Task: estimate the r2SCAN+D3(BJ) result for tetragonal KNa₂SbO₄ (space group I4̄2m, No. 121) (in the RbNa₂SbO₄ lattice).
Answer: low-frequency dielectric constant 7.2

Q: What does PBEsol give for NaSrAlH6 (space group F-43m)?
A: The low-frequency dielectric constant is 11.1.

Q: What does r2SCAN give for monoclinic K₂LuAlO₄ (space group P2/m, No. 10)?
A: The low-frequency dielectric constant is 27.5.

Task: estimate the PBEsol result for tetragonal Zr₂Pt₂GaSb (space group I4̄2d, No. 122) (remark: doubtful).
Answer: low-frequency dielectric constant 21.6

Task: estimate the PBEsol result for Ba4Si3GeO12 (space group P1).
Answer: low-frequency dielectric constant 13.0

Q: What does PBEsol give for rhombohedral SrNiH₆ (space group R3̄m, No. 166)?
A: The low-frequency dielectric constant is 14.3.

Task: estimate the PBEsol result for rhombohedral IrRh₃P₄S₄ (space group R3, No. 146).
Answer: low-frequency dielectric constant 19.9

Q: What does PBEsol give for rhombohedral LuInS₂ (space group R3m, No. 160) (in the LuInSe₂ lattice)?
A: The low-frequency dielectric constant is 35.7.

Q: What does r2SCAN give for Ba2CdB2O6 (space group C2/m) (+3% uniaxial strain along [010], other dimensions held)?
A: The low-frequency dielectric constant is 13.6.

Task: estimate the r2SCAN result for cubic CaF₂ (space group Fm3̄m, No. 225) (+3.38% shear deformation between [110] and [001]).
Answer: low-frequency dielectric constant 7.2
When unstrained CaF2 (fluorite, Fm-3m) is measured, the static permittivity is 6.81.

Task: estimate the PBEsol result for rhombohedral Rb₂ScInBr₆ (space group R3̄, No. 148).
Answer: low-frequency dielectric constant 12.9

Task: estimate the r2SCAN result for BeZnSe2 (space group Pna21) (at 1.5 GPa).
Answer: low-frequency dielectric constant 8.4

Task: estimate the PBEsol result for MgCd2HgTe4 (space group I-42m) (remark: doubtful).
Answer: low-frequency dielectric constant 12.7

Task: estimate the r2SCAN result for tetragonal Ca₃AlO₄F (space group I4/mcm, No. 140).
Answer: low-frequency dielectric constant 26.7

Task: estimate the PBEsol result for tetragonal Ga₂AlN₃ (space group I4̄m2, No. 119) (biaxially strained by -0.75% in the (110) plane).
Answer: low-frequency dielectric constant 9.6

Task: estimate the PBEsol result for tetragonal Al₂CTe (space group I4̄2d, No. 122) (remark: doubtful).
Answer: low-frequency dielectric constant 14.4